Computed values

HSE06 gives a vacant Se site (VSe) in SrAgScSe3 (space group Pnma) (4c site (0.12, 0.25, 0.87)) (remark: further charges may be stable) a transition level above valence band (+2/0) of 0.35 eV and a transition level below conduction band (+2/0) of 1.35 eV.
HSE06 gives substitutional F on the O site (FO) in scandium niobate (space group Pnc2) (4c site (0.19, 0.21, 0.29)) (remark: further charges may be stable) a transition level above valence band (+1/0) of 4.09 eV and a transition level below conduction band (+1/0) of 0.83 eV.